Compound  Case  Theory  Remark  Result
a-SiO$_{2}$ with an OH site density of 4.1 sites/nm²  reaction Ru(tmm)(CO)3 → Ru(tmm)(CO)2* + CO (Ru(tmm)(CO)3 = tricarbonyl(trimethylenemethane)ruthenium) at a full inhibitor layer of phenylphosphonic acid (bound by PhPO3H2 + OH* → PC6H6O3* + H2O; 3.4 per nm²), less one molecule per cell,, supercell area of 1.45 nm²  optB88-vdW//r2SCAN+rVV10  not checked against measurements; one patch of a glass that a learned potential made; the slab has a lower form  ΔE$_{r}$ for forming the adsorbed products from the non-interacting reactants 1.65 eV
clean W(110)  reaction C2H5S* + H2 → EtSH + H* at a full inhibitor layer of ethanethiol (bound by EtSH → C2H5S* + ½ H2; 6.1 per nm²), supercell area of 1.48 nm²  optB88-vdW//r2SCAN+rVV10  r2SCAN+rVV10 missed its lab check on layers' densities and losses  energy of the separated products relative to the separated reactants 1.62 eV